Simulation summary

Within r2SCAN, NaLuS₂ [#166] (+3% biaxial strain in the (0001) plane, other dimensions held) is found to have an energy relative to the unstrained cell of 17.32 meV/atom and a mean in-plane stress, positive in tension of 4.033 GPa.
MoAuAl [#107] was studied in HSE12s, where its calculated band gap equals 0.0 eV.